Simulation summary

* 4H-SiC, Fe substituting for Si, 4H polytype, charge +2, spin 1, on the hexagonal site of Si, about C3v symmetry, nucleus: C with 1 Fe at 1.91 Å and 3 Si at 1.92 to 1.93 Å, 1.91 Å from the atom with the most spin, mean of 3 alike: DD-PBE0 on HSE06 geometries (remark: may be spin-contaminated) A_iso(¹³C) -9.59 MHz, ¹³C anisotropic hyperfine parameter b (A∥ = a + 2b) -4.03 MHz, net spin within the atom's Voronoi cell -0.092 electrons